According to LDA (VWN), CdGeBr4 (C2/m) (remark: doubtful) has a directionally averaged hole effective mass (harmonic mean) of 1.107 m_0.

According to r2SCAN, NbVO5 (P-1) has a directionally averaged hole effective mass (harmonic mean) of 2.704 m_0 and an E_mix (ref. Nb2O5 and V2O5, both C2/c) of 10.24 meV atom⁻¹.